Computed values

We ran DFT-PBE on the (001) surface of orthorhombic nickel germanide (5.8 Å film) and found that its average DOS within approximately ±0.2 eV of the Fermi level is 0.572 states/eV per atom.

When the (11-20) surface of rhombohedral ZnPtAs$_2$ in No. 160 (6.1 Å film) is calculated with DFT-PBE, the average DOS within approximately ±0.2 eV of the Fermi level is 0.471 states/eV per atom.